r2SCAN, of the electrons alone, at long wavelengths gives LiBiTe2 (Fdd2) a birefringence magnitude of 1.306 and an index of refraction (n) of 4.691.